Simulation summary

DFT (PBEsol) run on wurtzite-derived beryllium silicon nitride, (001)-plane biaxial strain: +1.5%, cell clamped out of plane finished: calculated smallest direct gap = 5.155 eV
B3LYP run on C5H12Cl2N2Pd in P212121 finished: calculated band gap = 4.1 eV
HSE06 hybrid DFT run on lithium orthoantimonate in I4/mmm, no. 139 finished: calculated smallest direct gap = 4.201 eV, hole mass (harmonic mean over directions) = 1.189 m_e
HSE06 hybrid DFT run on silver gallium selenide in P4_2/m, no. 84, using the AgAlSe2 cell parameters finished: bulk modulus = 7 GPa [lab value: unstrained AgGaSe2 (chalcopyrite, I-42d): bulk modulus = 54.8 GPa]
MACE-MPA-0 (machine-learned potential) run on Ti3Ta2C2N3 in P3m1, no. 156 (remark: without LO-TO splitting) finished: top optical phonon = 548 cm⁻¹
DFT (PBEsol) run on intermetallic Ni3Co4Al in P4/mmm, no. 123, using the Ti3Co4Al cell parameters finished: net moment = 1.0 μB per atom
WC+U run on CrCuSr2O3S in Pmmn, no. 59, FM configuration finished: largest spin moment on one atom = 2.523 μB
HSE06 hybrid DFT run on Ti10B5CSi4 in Pm, no. 6, uniaxial strain ∥ [100]: -0.5% finished: density of states within about 0.4 eV of the Fermi level = 0.335 states/eV per atom
SevenNet-l3i5 (machine-learned potential) run on ullmannite-type BiIrSe, uniaxial strain ∥ [111]: -1.6% finished: volume = 22 Å³ per atom
DFT (PBEsol) run on Ta3C4 in Immm (remark: doubtful: the cell's symmetry or starting geometry may have kept it from a lower structure) finished: volume = 10 Å³ per atom
HSE06 hybrid DFT run on ZnPb4Se3Te2 in R-3m, no. 166 finished: energy of formation = -0.5 eV per atom
r2SCAN meta-GGA run on intermetallic BaNiPb2 in Cmcm, no. 63, +1% [100] uniaxial strain, lateral dimensions fixed finished: mean distance to the nearest neighbour = 2.874 Å, shortest distance from Ba to its first shell of neighbours = 3.634 Å, longest distance from Ba to its first shell of neighbours = 3.901 Å